First-principles data

fluorinated β-Ga2O3(010) with 11.6×10¹⁴ F/cm², ligand transfer F* + AlCl2(CH3) → Cl* + AlFCl(CH3), which hands Cl to a top Ga atom (originally bonded to 3 F and 2 O), surface area of 1.37 nm² per cell by r²SCAN+rVV10 (remark: not checked against measurements; the surface is metastable, as it has a lower form) -> energy of the deepest minimum found relative to the separated reactants -3.31 eV, ΔE from the most strongly bound state found to the isolated products 2.68 eV